Computed values

When Ga2S2ClI (Pmm2) is calculated with r2SCAN+rVV10, the electron effective mass is 0.90 m₀. When FrCrSe2 (R-3m) is calculated with DFT (PBEsol) (remark: doubtful), the electron effective mass is 0.29 m₀. When arsenic dioxide (C2/m) is calculated with TPSS, the electron effective mass is 0.82 m₀. When Ruddlesden–Popper Sr4Ti3O10 (at a pressure of 6 GPa) is calculated with DFT (r2SCAN), the electron effective mass is 0.64 m₀. We ran hybrid DFT (HSE06) on NaSrHgBi (F-43m) (-1.5% isotropic strain within the (001) plane) and found that its electron effective mass is 0.18 m₀. Experimentally, InN (wurtzite, P63mc) has an electron mass of 0.07 m_e (band-edge, recommended value). When indium nitride (R3m) is calculated with MVS, the electron effective mass is 0.04 m₀. We ran r2SCAN+D3(BJ)-ATM on C16H6S6 (C2/c) and found that its electron effective mass is 3.11 m₀. We ran DFT (PBEsol) on BaNaBiTe3 (P21/m) (remark: doubtful: the gap is so narrow that the bands may be inverted) and found that its electron effective mass is 0.16 m₀. We ran DFT (r2SCAN) on CuBSSe (Cc) and found that its electron effective mass is 0.43 m₀. We ran rev-vdW-DF2 on CO (Pnma) (at 1 GPa) and found that its electron effective mass is 1.25 m₀. We ran hybrid DFT (HSE06) on Tl6OSe2 (P-3m1) and found that its electron effective mass is 0.20 m₀. When Cu2CdO4 (I41/a) is calculated with WC (remark: doubtful: the gap is so narrow that the bands may be inverted), the electron effective mass is 1.08 m₀.